DFT results

## ZrAgGa in P-62m, #189
N12 results
computed Eg: 0.0 eV